Computed values

[harmonic transition-state theory on optB88-vdW//rev-vdW-DF2] reaction Rh(hfac)(CO)2* → Rh(CO)2* + hfac* on Rh(211) precovered with 5.6 Al per nm², 1.78 nm² cell, hfac: hexafluoroacetylacetonate (remark: the same calculation in rev-vdW-DF2 missed its lab check on clean surfaces' barriers; it may split as it lands; may be too fast, as any rise to the separated fragments isn't counted; DFT didn't follow the whole path): log10 of the forward rate constant in s⁻¹ (200 °C) = -8.1, log10 of the forward rate constant in s⁻¹ (300 °C) = -4.4, log10 of the forward rate constant in s⁻¹ (400 °C) = -1.7
[harmonic transition-state theory on r²SCAN+rVV10//rev-vdW-DF2] CH3CH2I* → C2H5* + I* on Mo(110) precovered with 10.7 CO/nm², periodic surface cell of 1.12 square nanometres (remark: the same calculation in rev-vdW-DF2 missed its lab check on clean surfaces' barriers): log10 of the forward rate constant in s⁻¹ (200 °C) = 2.2, log10 of the forward rate constant in s⁻¹ (300 °C) = 4.2, log10 of the forward rate constant in s⁻¹ (400 °C) = 5.5, log10 of the backward rate constant in s⁻¹ (300 °C, per site at unit coverages) = -7.8, log10 of the reaction probability per collision from the gas (300 °C, if the layer doesn't block it) = -7.6
[harmonic transition-state theory on rev-vdW-DF2] IrO3(ads) → IrO2(ads) + O(ads) on the Ir(100) surface (remark: this method missed its lab check on barriers; no saddle, as the path falls straight to the products): log10 of the forward rate constant in s⁻¹ (200 °C) = 11.9, log10 of the forward rate constant in s⁻¹ (300 °C) = 12.1, log10 of the forward rate constant in s⁻¹ (400 °C) = 12.1, log10 of the backward rate constant in s⁻¹ (300 °C, per site at unit coverages) = 2.7
[harmonic transition-state theory on r²SCAN+rVV10//rev-vdW-DF2] Al(CH3)3Cl* → Al(CH3)3* + Cl* on Al/Cu-terminated θ-CuAl2(101) (remark: the same calculation in rev-vdW-DF2 missed its lab check on barriers; only an estimate, as no saddle converged): log10 of the forward rate constant in s⁻¹ (200 °C) = 11.7, log10 of the forward rate constant in s⁻¹ (300 °C) = 12.0, log10 of the forward rate constant in s⁻¹ (400 °C) = 12.2, log10 of the backward rate constant in s⁻¹ (300 °C, per site at unit coverages) = 8.2
[harmonic transition-state theory on r²SCAN+rVV10//rev-vdW-DF2] surface reaction RuOF4_ads → RuOF3_ads + F_ads on Ru(0001) with 23.6 × 10¹⁴ cm⁻² of preadsorbed B, periodic surface cell of 1.02 square nanometres (remark: the same calculation in rev-vdW-DF2 missed its lab check on clean surfaces' barriers; it may split as it lands; the layer has a lower arrangement that the search missed; the search may have missed a lower arrangement of the layer; may be too fast, as any rise to the separated fragments isn't counted): log10 of the forward rate constant in s⁻¹ (200 °C) = 7.1, log10 of the forward rate constant in s⁻¹ (300 °C) = 8.0, log10 of the forward rate constant in s⁻¹ (400 °C) = 8.7
[harmonic transition-state theory on rev-vdW-DF2] splitting of surface-bound CH2OH into surface-bound CHOH and one hydrogen adatom on the molybdenum/silicon-terminated (110) face of tetragonal MoSi2 (remark: this method missed its lab check on barriers): log10 of the forward rate constant in s⁻¹ (200 °C) = 7.4, log10 of the forward rate constant in s⁻¹ (300 °C) = 8.5, log10 of the forward rate constant in s⁻¹ (400 °C) = 9.3, log10 of the backward rate constant in s⁻¹ (300 °C, per site at unit coverages) = 8.6
[harmonic transition-state theory on optB88-vdW//rev-vdW-DF2] the reaction Al(N(CH3)2)(acac)* → Al(acac)* + N(CH3)2* on Al-terminated Ni2Al3(10-11), acac: acetylacetonate (remark: the same calculation in rev-vdW-DF2 missed its lab check on barriers): log10 of the forward rate constant in s⁻¹ (200 °C) = 7.7, log10 of the forward rate constant in s⁻¹ (300 °C) = 8.7, log10 of the forward rate constant in s⁻¹ (400 °C) = 9.4, log10 of the backward rate constant in s⁻¹ (300 °C, per site at unit coverages) = 7.8
[harmonic transition-state theory on optB88-vdW//rev-vdW-DF2] dissociation of adsorbed cyclo[C(CH2CH2)CHCHCHCH] into cyclo[C(CHCH2)CHCHCHCH]* and H* on Al/Ru-terminated RuAl(110) (remark: the same calculation in rev-vdW-DF2 missed its lab check on barriers): log10 of the forward rate constant in s⁻¹ (200 °C) = 10.6, log10 of the forward rate constant in s⁻¹ (300 °C) = 10.9, log10 of the forward rate constant in s⁻¹ (400 °C) = 11.2, log10 of the backward rate constant in s⁻¹ (300 °C, per site at unit coverages) = 4.8